First-principles data

r²SCAN predicts that the (100) surface plane of Mn2Ga9 [P21/c, monoclinic] has an electron work function of 4.23 eV. r²SCAN predicts that LaYTiO5 [P21/m, monoclinic] has a net spin moment of 0.00 Bohr magnetons per atom. r²SCAN gives Th2Pa2O9 [P-3m1, trigonal] a mass per unit volume of 9.70 g/cm³, an energy above the convex hull of competing phases of 7 meV atom⁻¹ and an energy of cohesion of 7.86 eV/atom. r²SCAN gives Ir4Sn5 [P-4c2, tetragonal] a ΔEf of -0.22 eV/atom. r²SCAN predicts that the (331) surface plane of Ni17B8 [Fm-3m, cubic] (spin polarization neglected) has an electron work function of 4.80 eV. r²SCAN predicts that V12Co8ZnSi3 [R-3m] (remark: the magnetic order is undecided) has a net spin moment of 0.56 Bohr magnetons per atom. r²SCAN predicts that Ni6RhZn3Ga2 [P1, triclinic] has a mass per unit volume of 9.28 g/cm³, an energy above the convex hull of competing phases of 44 meV atom⁻¹, an energy of cohesion of 3.93 eV/atom and a density of states at the Fermi energy of 0.41 per eV per atom. r²SCAN predicts that Fe5Si3 [P63/mcm] has a ΔEf of -0.24 eV/atom. In experiments on it, the formation enthalpy is -245 kJ/mol, or -0.317 eV/atom (298 K). r2SCAN+rVV10 gives the (201) surface of In2SbAs [P212121] a surface energy σ of 0.52 J/m². r2SCAN+U gives Mo5O12 [Ia-3d, cubic] a mass per unit volume of 3.91 g/cm³ and an energy above the convex hull of competing phases of 49 meV atom⁻¹. r²SCAN predicts that Li4Sr2CaSi2N6 [Cm, monoclinic] has a volume of 12.5 A^3/atom. r2SCAN+rVV10 gives GeS [Pmc21, orthorhombic] a mass per unit volume of 4.16 g/cm³, an energy above the convex hull of competing phases of 40 meV atom⁻¹ and an energy of cohesion of 3.83 eV/atom. As measured, GeS (Pnma) has a cohesive energy of 715 kJ/mol (heats of formation). As measured, GeS (amorphous) has a density of 3.31 g/cm³ (freshly precipitated powder). r²SCAN gives ZnP2I [P21/c] a volume of 25.9 A^3/atom. r2SCAN+rVV10 gives CoZrSe [P4/nmm, tetragonal] a volume of 18.5 A^3/atom. r²SCAN predicts that the (20-1) surface plane of ordered Ga0.5Al1.5O3 [Pc, monoclinic] has a surface energy σ of 1.68 J/m². r2SCAN (on a learned potential's structures, which DFT didn't relax again where its forces were small, with any size correction from that potential's own relaxations) predicts that Ba4Al6O13 [I-43m, cubic] (ion: O, by: vacancy, directions: 1) has an Em(V_O) along the lowest-barrier path of 3.82 eV.